{"formula": "Ga1 Hf2 Pt9", "sg": "P4/mmm", "case": "neutral Hf-site vacancy (V_Hf), 24-atom cell, μi = μi(pure element)", "xc": "optB88-vdW", "remark": "doubtful: it includes the strain energy of another functional's geometry", "defect formation energy [eV]": 5.23}